DFT results

[r²SCAN+rVV10] BaSrNI (R-3m): nearest neighbours (Sr–N) = 2.68 Å, nearest neighbours (Ba–N) = 2.78 Å, nearest neighbours (Sr–I) = 3.44 Å, nearest neighbours (Ba–I) = 3.61 Å